## Rh3NiB2 in No. 72
r2SCAN meta-GGA results
average Bader charge of Ni: 0.19 e
average Bader charge of Rh: -0.10 e
average Bader charge of B: 0.06 e

## ErRbS2 in No. 166
r2SCAN+rVV10 results
ΔE(VB1–VB2): 0.00 eV

## Zn5Fe in No. 65
r2SCAN meta-GGA results
volume per atom: 13.4 A^3/atom

## ScV6Sn4 in R-3m
r2SCAN meta-GGA results
ħω_p: 2.30 eV
root-mean-square Fermi velocity: 2.84 ×10⁵ m/s
bulk resistivity × electron mean free path: 28.2 ×10⁻¹⁶ Ω m²
minimum unscreened plasma frequency: 1.71 eV
largest principal value of ωp: 2.54 eV
resistivity × MFP along the best axis: 23.8 ×10⁻¹⁶ Ω m²